Calculated properties

- MgSiO3 glass, one triplet O2 molecule, at the minimum-energy site of one simulation cell, centre 2.44 Å from the closest atom of the guest-free glass, closest contact O···Mg = 2.62 Å: r2SCAN on r2SCAN+rVV10 geometries (remark: not checked against measurements; a learned potential made the glass; bonds of the glass change; the search can miss sites where the gas takes an electron or reacts) binding energy of the dissolved species in the host (free gas as zero, negative if bound) 0.19 eV
- alpha-cristobalite SiO2 (101) surface, single silanol coverage 4.9 /nm², reaction O-Ni(iPr-amd)* + H2S → O-Ni(SH)* + HiPr-amd (co-reactant's ligand exchange; following O-H* + Ni(iPr-amd)2 → O-Ni(iPr-amd)* + HiPr-amd; the grafted Ni is bonded to one O and one OH of the surface; iPr-amd = N,N'-diisopropylacetamidinato), 1.63 nm² surface cell: transition-state theory on r2SCAN+rVV10 (remark: this method missed its lab check on barriers; a lower path may exist; a spin crossing wasn't calculated; the products lie above the transition state; the reference surface isn't in its lowest form; the reference surface relaxed to a lower form) log10(rate/s⁻¹) per free site from the gas at 1 Torr, 100 °C -1.4, log10(rate/s⁻¹) per free site from the gas at 1 Torr, 200 °C -0.9, log10(rate/s⁻¹) per free site from the gas at 1 Torr, 300 °C -0.5, log10(rate/s⁻¹) per free site from the gas at 1 Torr, 400 °C -0.2, log₁₀ of the first-order rate constant for reaction from the adsorbed state, in s⁻¹, at 100 °C 1.9, log₁₀ of the first-order rate constant for reaction from the adsorbed state, in s⁻¹, at 200 °C 4.1
- gaseous GaCl2(NC4H8), name: dichloro(pyrrolidino)gallium: binary-encounter-Bethe (BEB) theory on G0W0 levels//ωB97X-D3(BJ) (remark: not checked against measurements) electron-impact ionisation rate coefficient for Maxwellian electrons at kT = 2 eV 4.7e-16 m³/s, electron-impact ionisation rate coefficient for Maxwellian electrons at kT = 3 eV 4.1e-15 m³/s, electron-impact ionisation rate coefficient for Maxwellian electrons at kT = 5 eV 2.8e-14 m³/s, electron-impact ionisation rate coefficient for Maxwellian electrons at kT = 10 eV 1.5e-13 m³/s
- shorted capacitor of polar (Pca21) Hf0.5Zr0.5O2 (001) on Ti-ended TiN(111) and under Al(111), 8 cation planes thick, ordered alloy, rock-salt TiN and fcc Al strained to fit the film, abrupt single-domain model, polarization counted from cubic fluorite, polarized toward the top interface: HSE06 band edges on the r2SCAN+rVV10 line-up (remark: this method missed its lab check; the top electrode is strained by up to 6.9%; an electrode reconstructed) Schottky barrier for electrons Φ_Bn (P away from the contact) 1.47 eV, conduction-band offset from the electrode Fermi level (P toward the interface) 2.17 eV, Φ_p (P pointing away from the interface) 4.32 eV, Φ_p (P pointing toward the interface) 3.62 eV
- a shorted capacitor of polar (Pca21) Hf0.5Zr0.5O2 (001) between Mo(110) electrodes, 8 cation planes thick, ordered alloy, bcc Mo strained to fit the film, abrupt single-domain model, polarization counted from cubic fluorite, with 1/2 F added for each outermost cation at its top interface, at the top electrode: LDA on r2SCAN+rVV10 geometries (remark: the same calculation in r2SCAN+rVV10 missed its lab check; includes any change in the interface's bonding) electron barrier change ΔΦ_n upon polarization switching (away from the electrode minus toward it) -0.48 eV
- amorphous In-Ga oxide (In:Ga = 2:1), In atom (bonded to 5 O at 2.09 to 2.22 Å), defect-free, quenched sample 4: DFT (r2SCAN) (remark: such values missed their lab check, which had only other elements; a learned potential made the glass) C_Q(¹¹⁵In) 133 MHz, quadrupole asymmetry parameter η 0.07
- gas-phase oxygen transfer Ir(acac)(cod) + N2O → IrO(acac)(cod) + N2, acac: acetylacetonate, cod: 1,5-cyclooctadiene: PW6B95-D3(BJ)//ωB97X-D3(BJ) (remark: the same calculation in ωB97M-V missed its lab check on activation energies; spin-contaminated; strong spin-orbit coupling is left out; a far lower saddle may exist) ΔH‡ (298 K, singlet path, vs. separated reactants) 155.4 kJ mol⁻¹
- TiO2(001) (anatase, hydroxylated, terminal OH at 4.7 nm⁻²), surface O atom (bonded to H and 2 Ti; 1.4 Å below the adsorbate-free surface's top heavy atom) beside intact adsorbed Hf(NMe2)4, θ = 0.78 nm⁻²: r2SCAN ΔSCF on r2SCAN+rVV10 geometries (remark: its lab check passed, but had no case like this; the real surface's full reconstruction is left out; at best metastable, as a reacted form is lower) O 1s core ionization energy (relative to the vacuum level of the surface with no adsorbate, calibrated using one experimental peak) 536.57 eV, O 1s relative binding energy (substrate line set to zero) 0.91 eV, initial-state contribution to the substrate-referenced oxygen 1s binding-energy shift -0.11 eV, core-hole screening contribution to the O 1s BE shift relative to the substrate signal 1.02 eV